Crystal; Space group; System; Functional; Remark; Result; measured
C10H4Bi2S2; No. 14; -; rVV10; -; N(E) within ~0.4 eV of EF 0.107 states/eV per atom; -
Ag1 Al4 Co3; No. 123; -; MACE-MPA-0 (machine-learned potential); without LO-TO splitting; highest phonon wavenumber at q = 0 (without LO–TO splitting) 355 1/cm; -
NiIn5; I4/mcm; +1.5% biaxial strain in the (001) plane; rVV10; -; calculated band gap Eg 0.00 eV; -
O1 Sn1; No. 29; -; r²SCAN+rVV10; -; "unit-cell edge length a 5.338 Å; cell length b 5.612 Å; lattice parameter c 5.064 Å; volumetric mass density 5.899 g cm⁻³; nearest-neighbor distance averaged over all atoms 2.108 Å; shortest center-to-vertex distance in the O coordination polyhedron 2.108 Å"; O1 Sn1 (P4/nmm): density = 6.45 g/cm³ (given as specific gravity)
Co3 Fe4 Mn1; No. 139; -; MACE-MPA-0 (machine-learned potential); without LO-TO splitting; highest phonon wavenumber at q = 0 (without LO–TO splitting) 264 1/cm; -
MgHg5SeTe5; P3m1; -0.75% uniaxial strain along [1-100]; r2SCAN meta-GGA; -; mean lateral strain ε_lat 0.278 %; -
Co1 Se5 Ta1; No. 63; -; PBEsol+DMFT; -; "max. long-lived d moment (PM state) 0.255 Bohr magnetons; instantaneous d-shell moment (maximum over sites) 1.377 Bohr magnetons; m*/m_band 1.176"; -
C1 Si1; No. 156; -; DFT-LDA; -; electron band mass 0.35 mₑ; C1 Si1 (α, P63mc): electron mass = 0.6 m_e (averaged effective mass)